{"formula": "ordered ZnTe0.8Se0.2", "sg": "I-4, no. 82", "case": "Sb at the Te position", "xc": "r2SCAN, against HSE06's band edges", "defect acceptor level above the valence band edge [eV]": 0.53, "deepest defect energy level (above the VBM or below the CBM, whichever is closer) [eV]": 0.53, "defect emission peak energy [eV]": 1.56, "classical capture barrier [eV]": 5.05}
{"formula": "Pd8CuAg5Hg2", "sg": "I4/mmm", "xc": "r2SCAN meta-GGA", "E_f [eV per atom]": -0.12}
{"formula": "IrSn4", "sg": "P3_121, no. 152", "xc": "r2SCAN meta-GGA", "magnetic moment per atom [Bohr magnetons per atom]": 0.00}
{"formula": "Nb3Mo2In2B5", "sg": "Cmcm, no. 63", "xc": "r2SCAN+rVV10", "mean specific surface energy of the Wulff polyhedron [J/m²]": 1.52, "area fraction of the dominant facet family in the Wulff shape [%]": 59, "flatness of the Wulff polyhedron": 2.85, "elongation of the crystal's equilibrium form": 1.09, "equilibrium morphology sphericity": 0.75, "energy of formation of a 5 nm nanocrystal [eV per atom]": -0.388}
{"formula": "Li16Ca6Pd7", "sg": "Fm-3m, no. 225", "xc": "r2SCAN meta-GGA", "volume [Å^3/atom]": 18.9}
{"formula": "GaB6", "sg": "C2/m, no. 12", "xc": "r2SCAN meta-GGA", "E_f [eV per atom]": 0.07}
{"formula": "MgZn3Ga2Sb2N8", "sg": "P1", "xc": "r2SCAN+rVV10", "mass per unit volume [g/cc]": 5.97, "energy above the convex hull of competing phases [meV/atom]": 11, "cohesive energy per atom [eV per atom]": 3.87}
{"formula": "B2TeF6", "sg": "P3_1, no. 144", "xc": "r2SCAN+rVV10", "calculated Eg^dir [eV]": 2.19}
{"formula": "Ba2CeNbN4", "sg": "P4/nmm, no. 129", "xc": "r2SCAN meta-GGA", "max. atomic moment [μB]": 0.47, "μ_0M_s [T]": 0.00, "unsigned degree of spin polarisation at EF [%]": 0.00, "magnetic energy difference ΔE = E_other − EFM (lowest-energy other order) [meV per magnetic atom]": -9}
{"formula": "ordered Ga0.5Al0.5As", "sg": "Pca2_1, no. 29", "xc": "r2SCAN+rVV10", "magnetic moment per atom [Bohr magnetons per atom]": 0.00}
{"formula": "VPt4Ag3", "sg": "R-3m, no. 166", "xc": "r2SCAN meta-GGA", "calculated band-gap energy [eV]": 0.00}
{"formula": "Mn2ZnC", "sg": "P6_3/mmc, no. 194", "case": "(10-10)-oriented surface", "xc": "r2SCAN meta-GGA", "E_vac − EF [eV]": 4.27}
{"formula": "Mg14SnSe16", "sg": "I4/mmm", "case": "interstitial Ag", "xc": "r2SCAN+rVV10", "remark": "may include the filling of a band", "single-atom silver binding energy in the host [eV]": -0.20}
{"formula": "Ba2TbGaSe5", "sg": "Cmc2_1, no. 36", "xc": "HSE06 hybrid DFT", "volume [Å^3/atom]": 29.8}
{"formula": "Hf20C16Sb8I", "sg": "P-3m1, no. 164", "case": "(0001)-oriented surface", "xc": "r2SCAN+rVV10", "surface energy [J/m²]": 0.16}
{"formula": "ordered W0.5Mo0.5O3", "sg": "P2_1, no. 4", "xc": "r2SCAN+U", "bulk modulus [GPa]": 42}